First-principles data

| Crystal | Space group | System | Theory | Remark | Result |
|---|---|---|---|---|---|
| amorphous-state AlOF | - | reaction Al(acac)* + 2 F* → Al vacancy + AlF2(acac)(g) at a top Al atom (originally bonded to 4 F and 2 O), in a rebuilt form of the surface, 1.39 nm² cell | RPBE//r2SCAN+rVV10 | not checked against measurements; one site of one small amorphous model | desorption energy of the etch product 2.20 eV |
| Σ3 (22-1)/(001)[1-10] asymmetric tilt grain boundary in CsCl-type RuAl | - | - | LAK + Landauer transport | the same calculation in r2SCAN missed its lab check on pure metals' clean boundaries | specific resistance 1.91 fΩ m²; mean electron reflection probability (incident from the (22-1) grain) 72.8 %; mean electron reflection probability (incident from the (001) grain) 70.2 %; Landauer conductance per area 0.3743 ×10¹⁵ S/m² |
| amorphous Si3N4 with 4.3 NH2 and 4.3 NH per nm² | - | reaction N-H* + MoCl5 → N-MoCl4* + HCl at a full inhibitor layer of acetic acid (bound by AcOH + NH2* → C2H3O2* + NH3; 4.3 per nm²), less one molecule per cell,, 1.16 nm² cell, gas at 10 Pa | transition-state theory on HSE06-D3(BJ)//r2SCAN+rVV10 | not checked against measurements; a higher saddle may lie on the way; from a constrained structure, not a true saddle; its edge-sharing tetrahedra may be unusually reactive; one patch of a glass that a learned potential made; the slab has a lower form; with estimated vibrations | Arrhenius activation energy of the reaction from the adsorbed state (400 °C) 0.23 eV; log10 of the rate constant of the reaction from the adsorbed state in s⁻¹ (400 °C) 11.5; log10 of the reaction probability per collision (400 °C) 0.0 |
| clean silicon (001) surface with a 2×1 reconstruction | - | reaction PH3(g) → PH2* + H* (dissociative adsorption) at neighbouring atoms of two dimers in one row (bare Ge and bare Ge), 2.36 nm² cell | transition-state theory on HSE06-D3(BJ)//r2SCAN+rVV10 | r2SCAN+rVV10 missed its lab check on barriers; a higher saddle may lie on the way; the adsorbed state is at another site; the path was followed in a higher electronic state | log10 of the rate constant of crossing the barrier in s⁻¹ (from the adsorbed state, 400 °C) 4.2; log10 of the rate constant of crossing the barrier in s⁻¹ (from the adsorbed state, 600 °C) 6.1; log10 of the rate constant of crossing the barrier in s⁻¹ (from the adsorbed state, 800 °C) 7.3; log10 of the rate constant of crossing the barrier in s⁻¹ (from the adsorbed state, 1000 °C) 8.1 |
| a-TiO2 with a surface OH coverage of 4.1 per nm² | - | reaction [C6H6N]* + MoCl5 → Cl* + [C6H6N]MoCl4 at a full inhibitor layer of aniline (bound by aniline + OH* → C6H6N* + H2O; 2.7 per nm²), less one molecule per cell,, 1.46 nm² cell, gas at 10 Pa | transition-state theory on rev-vdW-DF2//r2SCAN+rVV10 | not checked against measurements; from a constrained structure, not a true saddle; in the adsorbed product the ligand only bridges to the surface; one patch of a glass that a learned potential made; the products lie above the transition state; the separated products may be too high; with estimated vibrations | log10 of the net rate per site in s⁻¹, ignoring competing reactions (250 °C) 4.1; log10 of the net rate per site in s⁻¹, ignoring competing reactions (400 °C) 4.1; log10 of the net rate per site in s⁻¹, ignoring competing reactions (550 °C) 4.0 |
| gas-phase dissociative electron attachment e⁻ + MoCl2(NCMe) → MoCl(NCMe) + Cl⁻ | - | NCMe: acetonitrile | B2GP-PLYP-D3(BJ)//ωB97X-D3(BJ) | not checked against measurements; a ground state's spin is unsure | thermochemical threshold energy at 0 K 0.85 eV |
| diamond cubic elemental silicon | Fd-3m, No. 227 | Au–H complex (Au_Si–H_i), charge 0, spin 1, about Cs symmetry, nucleus: Si with 4 Si at 2.35 to 2.36 Å, 3.77 Å from the atom with the most spin, mean of 2 alike | DD-PBE0 on HSE06 geometries | the ground state is unsure | net spin on the atom (in its Voronoi cell) 0.039 electrons |
| tetragonal perovskite barium titanium oxide | - | substitutional Cr impurity at the Ti site | G₀W₀@r2SCAN + r2SCAN relaxation energies | the perfect host is probably unstable at 0 K; less sure for a partly filled d or f shell; the host's gap is unsure; not converged with the cell's size; not checked against measurements | transition level above valence band (+2/+1) 0.98 eV |